Simulation summary

[mTASK] O in P42/mnm, at 1.5 GPa: magnetic moment per atom = 1.00 μB per atom
[r2SCAN+rVV10] L12 Ru3Nb, biaxially strained by -2.4% in the (111) plane: V/N = 14.1 A^3/atom